Computed values

According to DFT (PBE), GaAl2Sb3 (space group P3m1) has a lattice parameter along the a axis of 4.406 Å, a lattice constant c of 10.77 Å, a density ρ of 4.486 g/cm3, a ⟨d_NN⟩ of 2.694 Å, a shortest Ga nearest-neighbour distance of 2.690 Å and a first-shell Ga bond distance (max.) of 2.696 Å.
At the DFT (PBEsol) level, ordered In₀.₅GaAl₀.₅O₃ (space group R3) (uniaxial strain ∥ [0001]: -1.5%) shows a lattice parameter along the a axis of 5.082 Å, a lattice constant c of 13.37 Å, a density ρ of 6.284 g/cm3, a ⟨d_NN⟩ of 1.929 Å, a shortest Ga nearest-neighbour distance of 1.941 Å and a first-shell Ga bond distance (max.) of 2.087 Å.
At the DFT (PBEsol) level, ordered Sn₀.₂₅Si₀.₇₅C (space group P4̄3m) (+1% biaxial strain parallel to (111)) shows a lattice parameter along the a axis of 4.549 Å, a density ρ of 4.429 g/cm3, a ⟨d_NN⟩ of 1.942 Å, a shortest Si nearest-neighbour distance of 1.916 Å, a first-shell Si bond distance (max.) of 1.931 Å and an out-of-plane strain ε_⊥ for the (111) orientation of -0.300 %.
At the DFT (PBEsol) level, ordered Mg₀.₅Cd₀.₅SnO₃ (space group R3) (uniaxial strain ∥ [11̄00]: -1%) shows a lattice parameter along the a axis of 5.363 Å, a lattice constant c of 14.47 Å, a density ρ of 6.455 g/cm3, a ⟨d_NN⟩ of 2.067 Å, a shortest Sn nearest-neighbour distance of 2.042 Å and a first-shell Sn bond distance (max.) of 2.133 Å.
At the DFT (PBEsol) level, ordered LaAl₁.₅In₀.₅ (space group Pmm2) shows a lattice parameter along the a axis of 3.823 Å, a unit-cell edge length b of 4.691 Å, a lattice constant c of 8.145 Å, a density ρ of 5.382 g/cm3, a ⟨d_NN⟩ of 2.876 Å and a shortest In nearest-neighbour distance of 2.742 Å.
According to r2SCAN+D3(BJ), HfI₂P₂Si (space group Pm) (at p = 0.5 GPa) has a lattice parameter along the a axis of 6.637 Å, a unit-cell edge length b of 3.696 Å, a lattice constant c of 7.053 Å, a density ρ of 5.026 g/cm3, a ⟨d_NN⟩ of 2.454 Å and an average Hf-site bond length (8 nearest neighbors) of 2.821 Å.
At the DFT (PBE) level, CuInLiS₃ (space group Imm2) (at p = 3 GPa) shows a lattice parameter along the a axis of 3.500 Å, a unit-cell edge length b of 4.456 Å, a lattice constant c of 14.06 Å, a density ρ of 4.261 g/cm3, a ⟨d_NN⟩ of 2.371 Å and a shortest Cu nearest-neighbour distance of 2.237 Å.
According to DFT (LDA), ordered Ge₀.₁₂₅Si₀.₈₇₅ (space group R3m) (+2% biaxial strain parallel to (0001)) has a lattice parameter along the a axis of 3.922 Å, a lattice constant c of 37.31 Å, a density ρ of 2.697 g/cm3, a ⟨d_NN⟩ of 2.355 Å, a shortest Ge nearest-neighbour distance of 2.390 Å and a first-shell Ge bond distance (max.) of 2.397 Å.